First-principles data

Task: estimate the DFT-PBEsol result for BiFeO3 (space group Pm-3m).
Answer: formation energy per atom -1.2 eV atom⁻¹

Task: estimate the DFT-PBEsol result for ordered Mg0.25Zn0.75S (space group P3m1) (-1.5% biaxial strain in the (0001) plane).
Answer: out-of-plane strain normal to (0001) 1.021 %

Task: estimate the DFT-r2SCAN result for Ti2TaNbRu4 (space group P4/mmm) (+2% uniaxial strain along [110], other dimensions held).
Answer: mean nearest-neighbor separation 2.714 Å, shortest bond length from Ti to its first coordination sphere 2.711 Å and distance from Ti to its farthest first-shell neighbor 2.724 Å

Task: estimate the PET-OMat-S (machine-learned potential) result for LiRh4Au2Cd (space group Pmmm).
Answer: mean atomic volume 16 Å^3/atom

Q: What does DFT (LDA) give for ordered WS1.5Te0.5 (space group P-3m1) (P3m1 order with 5% unlike pairs) (remark: doubtful: the gap is so narrow that the bands may be inverted)?
A: The m_e* is 0.83 mₑ.

Task: estimate the SevenNet-0 (machine-learned potential) result for W3GeSi5 (space group Fmm2) (at 7.5 GPa).
Answer: mean atomic volume 13 Å^3/atom

Q: What does AM05 give for calcium hydride (CaH2) (space group Fm-3m) (at 3 GPa)?
A: The wavenumber of the lowest-lying optical phonon at the Brillouin zone centre (negative if imaginary) is 737.0 cm⁻¹.

Experimentally, LiF (halite type, Fm-3m) has a density of 2.638 g/cm³ (X-ray density).
Q: What does DFT (LDA) give for LiF (space group F-43m)?
A: The density ρ is 2.324 g/cm3, the mean nearest-neighbor separation is 1.819 Å, the lattice parameter along the a axis is 4.201 Å and the minimum nearest-neighbour distance for Li is 1.819 Å.

Q: What does PET-OMat-S (machine-learned potential) give for AlWCo6 (space group P-6m2) (remark: without LO-TO splitting)?
A: The ω_max(Γ) is 348 cm⁻¹.

Q: What does PET-OMAD-S+D3(BJ) (machine-learned potential) give for ordered Mg0.625Zn0.375O (space group R3m) (-2.25% biaxial strain in the (0001) plane)?
A: The mean atomic volume is 9 Å^3/atom.

Task: estimate the LAK result for CoNiAl2 (space group Pm) (remark: doubtful: it includes the strain energy of another functional's geometry).
Answer: formation energy per atom -0.2 eV atom⁻¹

Task: estimate the PBE+D3 result for ordered In0.125Ga0.875Se (space group P3m1) (remark: doubtful: it includes the strain energy of another functional's geometry).
Answer: formation energy per atom -0.6 eV atom⁻¹